Q: What does r2SCAN+rVV10 give for HfCp2Cl2 adsorbed on diamond(100)-(2×1), with one H on each dimer atom (molecularly adsorbed at 0.99 per nm²)?
A: The shortest nonbonded distance from adsorbate Cl to surface H is 2.88 Å and the largest change in Hf-Cl bond length on adsorption is 0.015 Å.

Task: estimate the r2SCAN+rVV10 result for WCl₆ on α-cristobalite SiO₂(101) with 2.4 trimethylsiloxy and 2.4 OH groups per nm² (molecularly adsorbed at 0.61 per nm²) (remark: one of several forms of this termination).
Answer: shortest nonbonded distance from adsorbate Cl to surface H 2.81 Å and largest change in W-Cl bond length on adsorption -0.012 Å